DFT results

formula, space group, functional, result
Ta2MoCN2, Pm, HISS, N(E) within ~0.2 eV of E_F 0.103 states/eV per atom
ZrB, Cmcm, r2SCAN-L, N(E) within ~0.2 eV of E_F 0.717 states/eV per atom; average band velocity magnitude at E_F 3.532 10⁵ m/s